Simulation summary

| crystal | symmetry | theory | result |
|---|---|---|---|
| Al3PtRhRu | Amm2 | HSEsol | density of states within about 0.2 eV of the Fermi level 0.152 states/eV per atom |
| AgAu6Zr | C2/m | PBEsol | density of states within about 0.4 eV of the Fermi level 0.400 states/eV per atom |